Computed values

orthorhombic LaSn<sub>2</sub> [Cmmm] by r2SCAN meta-GGA -> bulk modulus 51 GPa
tetragonal tristrontium silicate (Sr<sub>3</sub>SiO<sub>5</sub>) [P4/ncc] by r2SCAN meta-GGA -> bulk modulus 63 GPa